DFT results

crystal	space group	system	theory	remark	nearest-neighbor F–B distance [angstrom]	nearest-neighbor F–As distance [angstrom]	interatomic distance r_F–As (2nd nearest As) [angstrom]	interatomic distance r_F–B (2nd nearest B) [angstrom]	interatomic distance r(F–B) to the 3rd closest B atom [angstrom]
cubic BAs	F-43m	interstitial F, charge +1	r2SCAN	its structure depends on the supercell's size	1.46	1.86	2.44	2.65	2.72